Compound; System; Theory; Bader atomic charge q(O) in the electronic ground state [e]; Bader charge on O in the core-hole state, including the charge of the hole [e]; Extra electrons in the adsorbate's Bader volumes with the core hole relative to the ground state (overestimate of charge transfer)
SiO2(101) (α-cristobalite, single SiOH: 4.9 nm⁻²); "O atom (in a molecule with no bond to the surface; bonded to C; accepting 2 H bonds from O) of intact adsorbed hexafluoroacetylacetone (enol), surface concentration Γ = 0.61 nm⁻²"; r²SCAN on r²SCAN+rVV10 geometries; -1.16; -0.70; 0.08